Simulation summary

Task: estimate the RPBE result for C at a vacancy of Pt near Pt on Si's site in orthorhombic PtSi (platinum monosilicide) in Pnma (remark: not checked against measurements; the crystal distorts easily, so it may depend on the cell; may depend on the cell's size).
Answer: formation energy relative to that of C on Si's site -1.18 eV